Compound	Symmetry	Theory	Volume [Å³/atom]
Zn₂Cu₃Ta	#123	HSEsol	13
GaRb₂CsF₆	#2	DFT-r2SCAN	19